Q: What does DFT (PBEsol) give for the (010) surface of Rb4IrO4 [C2/m] (6.5 Å film)?
A: The ionization potential is 1.3 eV.